Computed values

Compound & Symmetry & Method & Calculated band gap [eV] \\
\hline
SrCaCu2O4 & Amm2 & rev-vdW-DF2 & 0.00 \\